{"formula": "GdYH2Br4", "sg": "P-6m2", "xc": "r2SCAN+rVV10", "hole mass (in the ab plane) [m_e]": 1.7, "hole mass (along c) [m_e]": 1.1}
{"formula": "C2H7CuNO6P2", "sg": "P21/c", "xc": "r2SCAN+rVV10", "hole mass (along c) [m_e]": 4.1, "hole mass (along b) [m_e]": 12}
{"formula": "ZnMnF₅", "sg": "C2/c", "xc": "r2SCAN+U", "hole mass (at 2° from c) [m_e]": 8.7, "hole mass (along b) [m_e]": 9.5}
{"formula": "Bi₂ZnCrO₆", "sg": "Cm", "xc": "r2SCAN+U", "hole mass (at 13° from a) [m_e]": 3.8, "hole mass (along b) [m_e]": 6.1, "hole mass (at 13° from the normal to the ab plane) [m_e]": 19}
{"formula": "CaCe₂S₂F₄", "sg": "I4/mmm", "xc": "r²SCAN", "hole mass (in the ab plane) [m_e]": 2.1}
{"formula": "C₁₀H₁₀F₂O₄S₂", "sg": "P1̄", "xc": "r2SCAN+rVV10", "hole mass (at 2° from a) [m_e]": 5.5}
{"formula": "Pb₃O₂Br₂", "sg": "Pnma", "xc": "r2SCAN+rVV10", "hole mass (along b) [m_e]": 1.9, "hole mass (along a) [m_e]": 5.2, "hole mass (along c) [m_e]": 6.8}
{"formula": "LiLaSe₂", "sg": "R3̄m", "xc": "r2SCAN+rVV10", "hole mass (in the ab plane) [m_e]": 2.1, "hole mass (along c) [m_e]": 0.47}
{"formula": "Fe2(NH3)10OCl4·8NH3", "sg": "P-1", "xc": "r2SCAN+U+rVV10", "hole mass (at 2° from [110]) [m_e]": 35}
{"formula": "Rb₂MoSe₄", "sg": "Pnma", "xc": "r2SCAN+rVV10", "hole mass (along b) [m_e]": 0.60, "hole mass (along c) [m_e]": 2.0, "hole mass (along a) [m_e]": 3.4}
{"formula": "Tb₃OsO₇", "sg": "Cmcm", "xc": "r²SCAN", "hole mass (along b) [m_e]": 5.5, "hole mass (along a) [m_e]": 11, "hole mass (along c) [m_e]": 43}
{"formula": "C15H9BrCl2O", "sg": "P-1", "xc": "r2SCAN+rVV10", "hole mass (at 25° from the normal to the ac plane) [m_e]": 6.3, "hole mass (at 7° from [1−1−1]) [m_e]": 12, "hole mass (at 33° from a) [m_e]": 25}
{"formula": "KNaPb2Br6", "sg": "R3", "xc": "r2SCAN+rVV10", "hole mass (in the ab plane) [m_e]": 0.61, "hole mass (along c) [m_e]": 0.63}
{"formula": "Ta₂Ni₃S₈", "sg": "Pbam", "xc": "r²SCAN", "hole mass (along a) [m_e]": 2.4, "hole mass (along c) [m_e]": 2.5, "hole mass (along b) [m_e]": 3.0}
{"formula": "Nb₂MoO₆", "sg": "P2/c", "xc": "r2SCAN+U", "hole mass (at 14° from the normal to the ab plane) [m_e]": 1.3, "hole mass (at 14° from a) [m_e]": 3.7}
{"formula": "Y₂S₃ (diyttrium trisulfide)", "sg": "Pnma", "xc": "r²SCAN", "hole mass (along c) [m_e]": 0.48, "hole mass (along a) [m_e]": 0.92, "hole mass (along b) [m_e]": 1.8}